Relaxed structures from a DFT study of Cu substituting for Si at the coincidence interface of Si-terminated CoSi2(111) with Si-terminated 3C-SiC(111)

They can include metastable forms and reference structures, such as a clean host or a free molecule. Learned potentials proposed many of the starting structures, and made any amorphous part.

A slab (C52Co36CuSi123, net moment 1 μB), relaxed in r2SCAN with the first 53 atoms held:
212
Lattice="11.2757 0 0 -5.6379 9.765 0 0 0 33.52" pbc="T T F"
Si 0.004 0 13.895
Si 6.061 1.487 14.012
Si 0.769 2.977 14.017
Si 3.901 3.776 14.012
Si 6.963 4.503 14.012
Si -1.332 5.278 14.03
Si 1.738 5.97 14.03
Si -3.438 7.615 14.017
Si -0.395 8.283 14.03
Si 2.681 8.939 14.017
Si 2.999 0.852 14.07
Si 9.044 2.168 14.07
Si 4.882 6.745 14.07
C 9.593 0.386 14.632
C 1.181 1.268 14.632
C -0.994 3.494 14.591
C 2.13 4.197 14.561
C -3.062 5.826 14.561
C 3.115 7.154 14.591
C 6.151 8.112 14.632
C -2.11 8.883 14.591
C 0.944 9.508 14.561
C 4.352 2.074 14.696
C 7.309 2.729 14.696
C 5.264 4.963 14.696
C 0.004 6.51 14.671
Si 5.642 3.255 16.244
Si 0.004 0 16.348
Si -1.45 3.329 16.417
Si 2.08 3.745 16.365
Si -3.429 6.095 16.365
Si 3.485 6.842 16.417
Si -2.024 9.36 16.417
Si 1.361 9.69 16.365
Si 0.004 6.51 16.596
Co 0.56 2.131 16.913
Co 3.724 2.077 16.869
Co 7.621 2.183 16.869
Co 5.58 5.505 16.869
Co -4.067 8.218 16.913
Co 3.518 9.182 16.913
Co -1.726 5.23 17.536
Co 1.977 5.653 17.536
Co -0.24 8.648 17.536
Si 2.005 0.775 17.835
Si 9.608 1.346 17.835
Si 5.312 7.645 17.835
Si 5.624 1.184 17.851
Si 0.259 4.25 17.872
Si 3.857 4.306 17.851
Si 7.444 4.276 17.851
Si -2.081 7.419 17.872
Si 1.834 7.861 17.872
Si 0 -0.001 6.504
Si 3.037 0.752 6.504
Si 6.074 1.502 6.512
Si 9.109 2.252 6.503
Si 0.878 3.01 6.503
Si 3.914 3.759 6.513
Si 6.946 4.51 6.514
Si -1.298 5.26 6.5
Si 1.74 6.007 6.501
Si 4.777 6.759 6.506
Si -3.462 7.508 6.505
Si -0.429 8.264 6.5
Si 2.599 9.009 6.505
C 9.538 0.496 7.092
C 1.301 1.254 7.091
C 4.338 2.002 7.103
C 7.377 2.755 7.103
C -0.861 3.506 7.087
C 2.179 4.26 7.102
C 5.214 5.01 7.108
C -3.026 5.757 7.105
C 0.006 6.51 7.09
C 3.041 7.258 7.092
C 6.081 8.011 7.093
C -2.161 8.764 7.091
C 0.868 9.514 7.103
Si 9.538 0.494 8.994
Si 1.3 1.259 8.994
Si 4.335 2.005 9.007
Si 7.377 2.75 9.007
Si -0.864 3.506 8.991
Si 2.174 4.265 9.006
Si 5.214 5.011 9.01
Si -3.023 5.756 9.007
Si 0.005 6.51 8.994
Si 3.04 7.258 8.994
Si 6.084 8.012 8.995
Si -2.161 8.765 8.994
Si 0.865 9.511 9.006
C 4.766 0.251 9.623
C 7.804 0.992 9.617
C -0.443 1.754 9.595
C 2.599 2.514 9.616
C 5.641 3.255 9.615
C 8.682 3.998 9.622
C 0.434 4.76 9.608
C 3.479 5.516 9.624
C 6.522 6.261 9.618
C -1.725 7.013 9.61
C 1.305 7.757 9.61
C 4.345 8.502 9.597
C -3.891 9.274 9.597
Si 4.756 0.255 11.525
Si 7.801 0.972 11.515
Si -0.453 1.754 11.487
Si 2.584 2.526 11.515
Si 5.642 3.255 11.508
Si 8.683 3.988 11.525
Si 0.425 4.761 11.507
Si 3.486 5.523 11.525
Si 6.54 6.268 11.515
Si -1.722 7.02 11.508
Si 1.308 7.75 11.507
Si 4.352 8.493 11.488
Si -3.887 9.284 11.487
C 0.004 0 12.04
C 3.018 0.794 12.146
C 6.059 1.5 12.123
C 9.085 2.214 12.146
C 0.829 3.007 12.113
C 3.913 3.772 12.123
C 6.954 4.494 12.123
C -1.302 5.266 12.13
C 1.734 6.001 12.131
C 4.822 6.758 12.146
C -3.442 7.547 12.114
C -0.42 8.263 12.131
C 2.625 8.977 12.113
Si 0.163 2.155 19.317
Si 3.76 2.153 19.302
Si 7.556 2.196 19.303
Si 5.619 5.456 19.299
Si -3.858 8.573 19.31
Si 3.708 8.842 19.319
Si 1.876 5.388 19.684
Si -1.921 5.499 19.684
Si 0.065 8.736 19.682
Co 1.946 0.977 20.086
Co 5.688 1.165 20.133
Co 9.48 1.215 20.091
Co -0.043 4.322 20.14
Co 3.786 4.298 20.127
Co 7.467 4.37 20.119
Co 5.511 7.616 20.084
Co -1.89 7.686 20.147
Co 1.932 7.601 20.167
Si 0.007 0.013 20.914
Si 7.598 0.083 20.942
Si 1.901 3.18 20.938
Si 7.428 6.564 20.916
Si 3.821 0.072 21.006
Si 5.648 3.282 20.977
Si 9.342 3.292 20.978
Si 0.004 6.533 20.997
Si 3.773 6.468 20.993
Si 1.905 1.081 22.444
Si 5.617 7.634 22.442
Si 5.672 1.122 22.48
Si 9.434 1.125 22.452
Si 0.031 4.348 22.477
Si 3.782 4.353 22.477
Si 7.503 4.361 22.466
Si 1.911 7.622 22.498
Si -1.869 7.658 22.48
Co 0.015 0.022 23.216
Co 7.56 0.025 23.218
Co 1.902 3.257 23.218
Co -3.796 6.577 23.195
Co 3.798 0.047 23.269
Co -1.868 3.252 23.251
Co 5.65 3.277 23.264
Co 3.772 6.525 23.255
Co 0.047 6.551 23.254
Cu -1.894 5.466 23.904
Si 0.026 2.179 24.028
Si 7.529 2.179 24.04
Si 5.641 5.453 24.038
Si -3.738 8.732 24.028
Si 3.783 8.699 24.045
Si 3.776 2.199 24.066
Si 1.908 5.433 24.053
Si 0.04 8.723 24.06
Si 0.026 0.028 25.535
Si 7.551 0.028 25.539
Si 1.917 3.273 25.533
Si -3.764 6.56 25.532
Si 3.793 0.042 25.56
Si -1.852 3.245 25.564
Si 5.65 3.276 25.567
Si 3.783 6.538 25.555
Si 0.072 6.564 25.565
Co -1.848 5.46 26.191
Co 0.036 2.197 26.32
Co 7.535 2.197 26.329
Co 1.913 5.437 26.349
Co 5.669 5.448 26.326
Co -3.729 8.712 26.318
Co 3.79 8.711 26.335
Co 3.781 2.204 26.366
Co 0.037 8.721 26.357
Si 0.018 4.371 26.933
Si 7.56 4.378 26.925
Si -1.85 7.621 26.932
Si 1.903 1.107 26.998
Si 5.662 1.116 27.018
Si 9.426 1.115 26.982
Si 3.792 4.374 27.015
Si 1.913 7.616 27.007
Si 5.668 7.622 26.978

A slab (C52Co36CuSi123, net moment 1 μB), relaxed in r2SCAN with the first 53 atoms held:
212
Lattice="11.2757 0 0 -5.6379 9.765 0 0 0 33.52" pbc="T T F"
Si 0.004 0 13.895
Si 6.061 1.487 14.012
Si 0.769 2.977 14.017
Si 3.901 3.776 14.012
Si 6.963 4.503 14.012
Si -1.332 5.278 14.03
Si 1.738 5.97 14.03
Si -3.438 7.615 14.017
Si -0.395 8.283 14.03
Si 2.681 8.939 14.017
Si 2.999 0.852 14.07
Si 9.044 2.168 14.07
Si 4.882 6.745 14.07
C 9.593 0.386 14.632
C 1.181 1.268 14.632
C -0.994 3.494 14.591
C 2.13 4.197 14.561
C -3.062 5.826 14.561
C 3.115 7.154 14.591
C 6.151 8.112 14.632
C -2.11 8.883 14.591
C 0.944 9.508 14.561
C 4.352 2.074 14.696
C 7.309 2.729 14.696
C 5.264 4.963 14.696
C 0.004 6.51 14.671
Si 5.642 3.255 16.244
Si 0.004 0 16.348
Si -1.45 3.329 16.417
Si 2.08 3.745 16.365
Si -3.429 6.095 16.365
Si 3.485 6.842 16.417
Si -2.024 9.36 16.417
Si 1.361 9.69 16.365
Si 0.004 6.51 16.596
Co 0.56 2.131 16.913
Co 3.724 2.077 16.869
Co 7.621 2.183 16.869
Co 5.58 5.505 16.869
Co -4.067 8.218 16.913
Co 3.518 9.182 16.913
Co -1.726 5.23 17.536
Co 1.977 5.653 17.536
Co -0.24 8.648 17.536
Si 2.005 0.775 17.835
Si 9.608 1.346 17.835
Si 5.312 7.645 17.835
Si 5.624 1.184 17.851
Si 0.259 4.25 17.872
Si 3.857 4.306 17.851
Si 7.444 4.276 17.851
Si -2.081 7.419 17.872
Si 1.834 7.861 17.872
Si 0 -0.001 6.504
Si 3.037 0.752 6.504
Si 6.074 1.502 6.512
Si 9.109 2.252 6.503
Si 0.878 3.01 6.504
Si 3.914 3.759 6.513
Si 6.946 4.509 6.514
Si -1.298 5.26 6.5
Si 1.74 6.007 6.501
Si 4.777 6.758 6.506
Si -3.462 7.508 6.505
Si -0.429 8.264 6.5
Si 2.599 9.009 6.505
C 9.538 0.496 7.092
C 1.301 1.254 7.091
C 4.338 2.002 7.103
C 7.377 2.755 7.103
C -0.861 3.506 7.087
C 2.179 4.26 7.102
C 5.214 5.01 7.108
C -3.026 5.757 7.105
C 0.006 6.51 7.09
C 3.041 7.257 7.093
C 6.081 8.011 7.093
C -2.161 8.764 7.091
C 0.868 9.514 7.103
Si 9.538 0.494 8.994
Si 1.3 1.259 8.994
Si 4.335 2.005 9.007
Si 7.377 2.75 9.007
Si -0.864 3.506 8.991
Si 2.174 4.265 9.006
Si 5.214 5.011 9.01
Si -3.023 5.756 9.007
Si 0.005 6.51 8.994
Si 3.04 7.258 8.995
Si 6.084 8.012 8.996
Si -2.161 8.765 8.994
Si 0.865 9.511 9.006
C 4.766 0.251 9.623
C 7.804 0.992 9.617
C -0.443 1.754 9.595
C 2.599 2.514 9.616
C 5.641 3.255 9.615
C 8.682 3.998 9.622
C 0.434 4.76 9.608
C 3.479 5.516 9.624
C 6.522 6.261 9.618
C -1.725 7.013 9.61
C 1.305 7.757 9.61
C 4.345 8.502 9.597
C -3.891 9.274 9.596
Si 4.756 0.255 11.525
Si 7.802 0.972 11.515
Si -0.453 1.753 11.487
Si 2.584 2.526 11.515
Si 5.642 3.255 11.508
Si 8.683 3.988 11.525
Si 0.426 4.761 11.507
Si 3.487 5.523 11.526
Si 6.54 6.268 11.516
Si -1.722 7.02 11.508
Si 1.308 7.75 11.508
Si 4.352 8.493 11.488
Si -3.887 9.284 11.487
C 0.004 0 12.04
C 3.019 0.794 12.146
C 6.059 1.5 12.123
C 9.085 2.214 12.146
C 0.829 3.007 12.113
C 3.913 3.772 12.123
C 6.954 4.494 12.123
C -1.302 5.266 12.13
C 1.734 6.001 12.13
C 4.822 6.758 12.146
C -3.442 7.547 12.114
C -0.421 8.264 12.131
C 2.625 8.977 12.113
Si 0.167 2.138 19.312
Si 3.752 2.135 19.303
Si 7.557 2.179 19.303
Si 5.615 5.452 19.303
Si -3.864 8.555 19.312
Si 3.707 8.836 19.313
Si 1.867 5.366 19.683
Si -1.923 5.466 19.683
Si 0.059 8.701 19.683
Co 1.938 0.956 20.095
Co 5.682 1.136 20.121
Co 9.485 1.197 20.096
Co 3.782 4.282 20.119
Co 7.456 4.351 20.121
Co 5.502 7.612 20.095
Co -0.041 4.293 20.153
Co 1.941 7.582 20.152
Co -1.896 7.655 20.154
Si 0.004 0 20.948
Si 7.594 0.064 20.935
Si 1.9 3.16 20.935
Si 7.428 6.542 20.935
Si 3.813 0.044 20.997
Si 5.64 3.256 20.956
Si 9.336 3.278 20.997
Si 3.772 6.447 20.995
Si 0.002 6.51 21.003
Si 1.901 1.058 22.45
Si 9.417 1.111 22.449
Si 5.612 7.594 22.449
Si 5.656 1.097 22.465
Si -0.002 4.33 22.488
Si 3.768 4.324 22.464
Si 7.506 4.344 22.465
Si -1.878 7.607 22.489
Si 1.897 7.593 22.488
Co 0.005 0 23.241
Co 7.534 0.008 23.212
Co 1.886 3.24 23.212
Co 5.643 3.255 23.238
Co 7.51 6.516 23.212
Co 3.793 0.009 23.258
Co 9.38 3.275 23.258
Co 0.005 6.51 23.251
Co 3.757 6.48 23.257
Si -0.005 2.194 24.024
Si 3.765 2.172 24.031
Si 7.52 2.171 24.032
Si 5.643 5.424 24.031
Si -3.728 8.677 24.024
Si 3.748 8.659 24.023
Si -1.877 5.443 24.054
Si 1.87 5.413 24.054
Si 0.022 8.674 24.055
Si 1.891 3.267 25.53
Si 5.644 3.254 25.543
Si -3.743 6.5 25.53
Si 0.008 6.509 25.536
Si 1.873 9.762 25.531
Cu 0.006 0 25.602
Si -1.88 3.277 25.552
Si 3.75 6.491 25.552
Si -1.849 9.76 25.552
Co 0.008 2.196 26.31
Co 3.775 2.179 26.316
Co 7.51 2.173 26.317
Co -1.872 5.437 26.349
Co 1.875 5.419 26.349
Co 5.649 5.411 26.316
Co -3.731 8.667 26.31
Co 0.017 8.672 26.349
Co 3.742 8.667 26.309
Si 1.92 1.101 26.936
Si 9.372 1.107 26.938
Si 5.641 7.557 26.937
Si 5.645 1.081 26.978
Si -0.003 4.326 26.989
Si 3.763 4.341 26.977
Si 7.528 4.342 26.977
Si -1.883 7.609 26.988
Si 1.902 7.595 26.99

A slab (C52Co36CuSi123, net moment 1 μB), relaxed in r2SCAN with the first 53 atoms held:
212
Lattice="11.2757 0 0 -5.6379 9.765 0 0 0 33.52" pbc="T T F"
Si 0.004 0 13.895
Si 6.061 1.487 14.012
Si 0.769 2.977 14.017
Si 3.901 3.776 14.012
Si 6.963 4.503 14.012
Si -1.332 5.278 14.03
Si 1.738 5.97 14.03
Si -3.438 7.615 14.017
Si -0.395 8.283 14.03
Si 2.681 8.939 14.017
Si 2.999 0.852 14.07
Si 9.044 2.168 14.07
Si 4.882 6.745 14.07
C 9.593 0.386 14.632
C 1.181 1.268 14.632
C -0.994 3.494 14.591
C 2.13 4.197 14.561
C -3.062 5.826 14.561
C 3.115 7.154 14.591
C 6.151 8.112 14.632
C -2.11 8.883 14.591
C 0.944 9.508 14.561
C 4.352 2.074 14.696
C 7.309 2.729 14.696
C 5.264 4.963 14.696
C 0.004 6.51 14.671
Si 5.642 3.255 16.244
Si 0.004 0 16.348
Si -1.45 3.329 16.417
Si 2.08 3.745 16.365
Si -3.429 6.095 16.365
Si 3.485 6.842 16.417
Si -2.024 9.36 16.417
Si 1.361 9.69 16.365
Si 0.004 6.51 16.596
Co 0.56 2.131 16.913
Co 3.724 2.077 16.869
Co 7.621 2.183 16.869
Co 5.58 5.505 16.869
Co -4.067 8.218 16.913
Co 3.518 9.182 16.913
Co -1.726 5.23 17.536
Co 1.977 5.653 17.536
Co -0.24 8.648 17.536
Si 2.005 0.775 17.835
Si 9.608 1.346 17.835
Si 5.312 7.645 17.835
Si 5.624 1.184 17.851
Si 0.259 4.25 17.872
Si 3.857 4.306 17.851
Si 7.444 4.276 17.851
Si -2.081 7.419 17.872
Si 1.834 7.861 17.872
Si 0 -0.001 6.504
Si 3.037 0.752 6.504
Si 6.075 1.502 6.512
Si 9.11 2.252 6.503
Si 0.878 3.01 6.504
Si 3.914 3.759 6.513
Si 6.946 4.51 6.514
Si -1.297 5.26 6.5
Si 1.74 6.007 6.501
Si 4.777 6.759 6.506
Si -3.461 7.508 6.505
Si -0.428 8.264 6.5
Si 2.599 9.009 6.505
C 9.538 0.496 7.092
C 1.301 1.254 7.092
C 4.338 2.002 7.103
C 7.377 2.755 7.103
C -0.861 3.506 7.087
C 2.179 4.26 7.102
C 5.214 5.01 7.108
C -3.026 5.757 7.105
C 0.007 6.51 7.09
C 3.041 7.258 7.092
C 6.081 8.011 7.093
C -2.161 8.764 7.091
C 0.869 9.514 7.103
Si 9.539 0.494 8.994
Si 1.301 1.259 8.994
Si 4.335 2.005 9.007
Si 7.377 2.75 9.007
Si -0.864 3.507 8.991
Si 2.174 4.265 9.006
Si 5.214 5.012 9.01
Si -3.023 5.756 9.007
Si 0.005 6.51 8.994
Si 3.04 7.258 8.994
Si 6.085 8.012 8.995
Si -2.161 8.765 8.994
Si 0.865 9.511 9.006
C 4.766 0.251 9.623
C 7.804 0.992 9.617
C -0.443 1.755 9.595
C 2.599 2.514 9.616
C 5.642 3.255 9.615
C 8.683 3.998 9.622
C 0.434 4.761 9.608
C 3.479 5.516 9.624
C 6.523 6.261 9.618
C -1.725 7.014 9.61
C 1.305 7.757 9.61
C 4.345 8.502 9.597
C -3.89 9.274 9.597
Si 4.756 0.255 11.525
Si 7.802 0.972 11.515
Si -0.453 1.754 11.487
Si 2.584 2.526 11.515
Si 5.642 3.255 11.508
Si 8.683 3.988 11.525
Si 0.426 4.761 11.507
Si 3.487 5.523 11.525
Si 6.54 6.268 11.516
Si -1.722 7.02 11.508
Si 1.308 7.75 11.508
Si 4.352 8.493 11.488
Si -3.887 9.284 11.488
C 0.004 0 12.04
C 3.018 0.794 12.146
C 6.059 1.5 12.123
C 9.085 2.214 12.146
C 0.829 3.007 12.113
C 3.913 3.772 12.123
C 6.954 4.494 12.123
C -1.302 5.266 12.13
C 1.734 6.001 12.131
C 4.822 6.758 12.146
C -3.442 7.547 12.114
C -0.42 8.264 12.131
C 2.625 8.977 12.114
Si 3.767 2.146 19.298
Si 0.175 2.152 19.323
Si 7.554 2.193 19.307
Si 5.628 5.448 19.298
Si -3.847 8.566 19.307
Si 3.722 8.823 19.322
Si 1.907 5.374 19.682
Si -1.898 5.468 19.68
Si 0.102 8.73 19.676
Co 1.964 0.969 20.099
Co 9.485 1.2 20.058
Co 3.807 4.282 20.133
Co 7.478 4.371 20.141
Co 5.535 7.602 20.1
Co -1.854 7.676 20.097
Co 5.684 1.151 20.154
Co -0.009 4.322 20.174
Co 1.954 7.586 20.18
Si 0.012 0.01 20.898
Si 7.617 0.082 20.921
Si 1.928 3.172 20.944
Si 7.455 6.552 20.936
Si 3.825 0.054 21.008
Si 5.657 3.274 20.989
Si 9.364 3.272 20.97
Si 3.794 6.446 21.002
Si 0.029 6.521 21.004
Si -1.871 7.612 22.336
Si 1.914 1.074 22.449
Si 9.445 1.112 22.399
Si 5.62 7.599 22.449
Si 5.671 1.119 22.491
Si 0.034 4.323 22.495
Si 3.792 4.326 22.47
Si 7.517 4.336 22.479
Si 1.939 7.592 22.498
Co -0.008 0.023 23.192
Co 7.598 0.031 23.192
Co -1.863 3.231 23.232
Co 1.91 3.242 23.234
Co 5.658 3.265 23.284
Co -0.033 6.547 23.292
Co 3.784 6.485 23.279
Co -3.695 6.555 23.252
Co -1.839 9.702 23.319
Si -1.866 5.307 23.938
Si -3.854 8.748 23.917
Si 0.166 8.751 23.922
Si 0.016 2.168 24.022
Si 7.553 2.172 24.036
Si 3.792 8.681 24.022
Si 3.784 2.171 24.073
Si 1.901 5.414 24.072
Si 5.664 5.43 24.076
Cu -1.847 7.603 24.871
Si -1.852 3.282 25.548
Si -5.594 9.76 25.526
Si 1.899 9.763 25.531
Si 3.788 0.151 25.642
Si 1.916 3.264 25.553
Si 5.654 3.271 25.588
Si 0.153 6.439 25.616
Si 7.425 6.446 25.591
Si 3.786 6.493 25.576
Co -1.855 5.504 26.193
Co -3.674 8.65 26.171
Co -0.022 8.653 26.171
Co 0.014 2.162 26.302
Co 7.56 2.163 26.317
Co 3.79 8.702 26.302
Co 3.782 2.225 26.401
Co 1.939 5.4 26.411
Co 5.646 5.418 26.411
Si 1.865 1.097 26.942
Si 5.707 1.098 26.946
Si 9.429 1.087 26.948
Si 1.941 7.626 26.942
Si 5.641 7.637 26.934
Si 0.016 4.299 26.953
Si 7.563 4.305 26.951
Si 3.797 4.355 27.115

A slab (C52Co36CuSi123, net moment 1 μB), relaxed in r2SCAN with the first 53 atoms held:
212
Lattice="11.2757 0 0 -5.6379 9.765 0 0 0 33.52" pbc="T T F"
Si 0.004 0 13.895
Si 6.061 1.487 14.012
Si 0.769 2.977 14.017
Si 3.901 3.776 14.012
Si 6.963 4.503 14.012
Si -1.332 5.278 14.03
Si 1.738 5.97 14.03
Si -3.438 7.615 14.017
Si -0.395 8.283 14.03
Si 2.681 8.939 14.017
Si 2.999 0.852 14.07
Si 9.044 2.168 14.07
Si 4.882 6.745 14.07
C 9.593 0.386 14.632
C 1.181 1.268 14.632
C -0.994 3.494 14.591
C 2.13 4.197 14.561
C -3.062 5.826 14.561
C 3.115 7.154 14.591
C 6.151 8.112 14.632
C -2.11 8.883 14.591
C 0.944 9.508 14.561
C 4.352 2.074 14.696
C 7.309 2.729 14.696
C 5.264 4.963 14.696
C 0.004 6.51 14.671
Si 5.642 3.255 16.244
Si 0.004 0 16.348
Si -1.45 3.329 16.417
Si 2.08 3.745 16.365
Si -3.429 6.095 16.365
Si 3.485 6.842 16.417
Si -2.024 9.36 16.417
Si 1.361 9.69 16.365
Si 0.004 6.51 16.596
Co 0.56 2.131 16.913
Co 3.724 2.077 16.869
Co 7.621 2.183 16.869
Co 5.58 5.505 16.869
Co -4.067 8.218 16.913
Co 3.518 9.182 16.913
Co -1.726 5.23 17.536
Co 1.977 5.653 17.536
Co -0.24 8.648 17.536
Si 2.005 0.775 17.835
Si 9.608 1.346 17.835
Si 5.312 7.645 17.835
Si 5.624 1.184 17.851
Si 0.259 4.25 17.872
Si 3.857 4.306 17.851
Si 7.444 4.276 17.851
Si -2.081 7.419 17.872
Si 1.834 7.861 17.872
Si 3.037 0.752 6.504
Si 6.074 1.502 6.512
Si 9.109 2.252 6.503
Si 0.878 3.01 6.503
Si 3.914 3.759 6.513
Si 6.946 4.509 6.514
Si -1.298 5.26 6.5
Si 1.74 6.007 6.501
Si 4.777 6.758 6.506
Si -3.462 7.508 6.505
Si -0.429 8.263 6.5
Si 2.599 9.009 6.505
Si -5.638 9.764 6.504
C 9.538 0.496 7.092
C 1.301 1.254 7.091
C 4.338 2.002 7.103
C 7.377 2.754 7.103
C -0.861 3.506 7.087
C 2.179 4.26 7.102
C 5.214 5.01 7.108
C -3.026 5.757 7.104
C 0.006 6.51 7.09
C 3.041 7.257 7.092
C 6.081 8.011 7.093
C -2.161 8.764 7.091
C 0.868 9.514 7.103
Si 9.538 0.494 8.994
Si 1.3 1.259 8.994
Si 4.335 2.005 9.007
Si 7.377 2.75 9.007
Si -0.864 3.506 8.991
Si 2.174 4.265 9.006
Si 5.214 5.011 9.01
Si -3.023 5.756 9.007
Si 0.005 6.51 8.994
Si 3.04 7.258 8.994
Si 6.084 8.012 8.995
Si -2.161 8.765 8.994
Si 0.865 9.51 9.006
C 4.766 0.251 9.623
C 7.804 0.992 9.617
C -0.443 1.754 9.595
C 2.599 2.514 9.616
C 5.641 3.255 9.615
C 8.682 3.998 9.622
C 0.434 4.76 9.608
C 3.479 5.516 9.624
C 6.522 6.261 9.618
C -1.725 7.013 9.61
C 1.305 7.757 9.61
C 4.345 8.502 9.597
C -3.891 9.274 9.596
Si 4.756 0.255 11.525
Si 7.801 0.972 11.515
Si -0.454 1.754 11.487
Si 2.584 2.526 11.515
Si 5.642 3.255 11.508
Si 8.683 3.988 11.525
Si 0.425 4.761 11.507
Si 3.487 5.522 11.525
Si 6.54 6.268 11.515
Si -1.722 7.02 11.508
Si 1.308 7.75 11.508
Si 4.352 8.493 11.488
Si -3.887 9.284 11.487
C 0.004 0 12.04
C 3.018 0.794 12.146
C 6.059 1.499 12.123
C 9.085 2.214 12.145
C 0.829 3.007 12.113
C 3.912 3.772 12.123
C 6.954 4.494 12.123
C -1.302 5.266 12.13
C 1.734 6.001 12.13
C 4.822 6.758 12.146
C -3.442 7.547 12.114
C -0.421 8.264 12.131
C 2.625 8.977 12.113
Si 0.162 2.142 19.316
Si 3.761 2.139 19.3
Si 7.55 2.186 19.299
Si 5.616 5.444 19.299
Si -3.858 8.558 19.315
Si 3.708 8.831 19.317
Si 1.888 5.358 19.681
Si -1.937 5.457 19.681
Si 0.058 8.723 19.681
Co 1.946 0.964 20.087
Co 5.685 1.154 20.145
Co 9.475 1.2 20.087
Co -0.037 4.3 20.144
Co 3.799 4.271 20.143
Co 7.443 4.345 20.143
Co 1.936 7.581 20.143
Co 5.506 7.604 20.086
Co -1.89 7.654 20.145
Si 0.003 0.002 20.91
Si 7.593 0.065 20.939
Si 1.902 3.162 20.939
Si 7.429 6.542 20.938
Si 3.815 0.046 20.994
Si 5.642 3.257 21.032
Si 9.337 3.28 20.993
Si 3.773 6.446 20.991
Si 0.003 6.511 20.991
Si 1.894 1.06 22.449
Si 9.422 1.105 22.448
Si 5.619 7.603 22.448
Si 5.658 1.092 22.487
Si 0.001 4.334 22.472
Si 3.762 4.327 22.486
Si 7.512 4.349 22.487
Si -1.875 7.605 22.473
Si 1.894 7.594 22.471
Co 0.007 0.001 23.214
Co 1.868 3.241 23.215
Co -3.756 6.534 23.215
Co 0.006 6.511 23.237
Co 1.907 9.758 23.216
Co -1.876 3.271 23.254
Co 5.644 3.257 23.303
Co 3.753 6.501 23.253
Co -1.858 9.762 23.256
Si -0.003 2.166 24.032
Si 3.735 2.158 24.036
Si 7.55 2.154 24.036
Si -1.874 5.443 24.041
Si 1.871 5.418 24.041
Si 5.645 5.46 24.036
Si -3.752 8.691 24.032
Si 0.021 8.673 24.043
Si 3.774 8.676 24.032
Si 0.009 0 25.517
Si 1.865 3.251 25.533
Si -3.743 6.531 25.532
Si 0.007 6.51 25.524
Si 1.901 9.75 25.532
Si -1.856 3.258 25.552
Si 3.754 6.525 25.551
Si -1.877 9.748 25.552
Cu 5.645 3.256 25.654
Co 0.007 2.157 26.323
Co 3.738 2.159 26.319
Co 7.547 2.152 26.32
Co -1.865 5.438 26.332
Co 1.872 5.426 26.332
Co 5.65 5.457 26.318
Co -3.762 8.688 26.324
Co 0.015 8.667 26.334
Co 3.778 8.688 26.323
Si 5.645 1.043 26.958
Si 1.896 1.092 26.971
Si 9.393 1.093 26.969
Si 0.003 4.335 26.983
Si 3.73 4.362 26.956
Si 7.56 4.361 26.955
Si -1.874 7.603 26.984
Si 1.896 7.595 26.985
Si 5.643 7.587 26.97
